Simulation summary

cubic Eu$_6$Zn$_{23}$Sb [Fm$\bar{3}$m, no. 225]; PBE+U; average volume per atom: 20 Å3/atom
trigonal ordered MoS$_{1.5}$Se$_{0.5}$ [P3m1, no. 156], -3% uniaxial strain along [0001]; PET-MAD-S 1.6+D3(BJ) (machine-learned potential); average volume per atom: 18 Å3/atom